According to a photodiode's simulation (drift-diffusion, with HSE06's gap and AMSET on r²SCAN's bands), TlCa2SbO6 in P21/c (wavelength: 266, thickness: 1000, diameter: 30, bias: 2, gap: HSE06, bands: semilocal) has a photodiode bandwidth of 7.10 GHz, a quantum efficiency at 266 nm of 100 %, a bandwidth-efficiency product of 7.10 GHz and a saturation current density of 1138.9 A/cm². According to DFT-HSE06, ZnMnS2 in Pna21 has a volume of 21.1 Å³ per atom.